Calculated properties

HISS run on Si at the Ga site near the Si₃N₄-on-GaN polar-face interfaces, in the GaN, 3.3 Å away from interface 1 with Si₃N₄, gallium face (0001) (remark: one site in one model; shallow levels aren't counted) finished: equilibrium trap charge state with the Fermi level at Ev of GaN = 1 e, stable charge state for the Fermi level at the GaN conduction band minimum = -1 e
HISS run on oxygen vacancy with an added hydrogen atom near the interface of Al₂SiO₅ deposited on GaN(0001), 0.8 Å deep in a-Al₂SiO₅ on Ga-face GaN (0001), interface 1 (remark: one site in one model; shallow levels aren't counted; the passivant doesn't stay bonded at the defect) finished: equilibrium trap charge state with the Fermi level at Ev of GaN = 3 e, stable charge state for the Fermi level at the GaN conduction band minimum = 1 e